{"formula": "V₁₁Cr", "sg": "No. 65", "xc": "r²SCAN", "resistivity times mean free path along worst axis [×10⁻¹⁶ Ω m²]": 9.59}